At the r2SCAN level, KY2BiO6 [R3] (at 8 GPa) shows a volume of 14.5 Å³ per atom.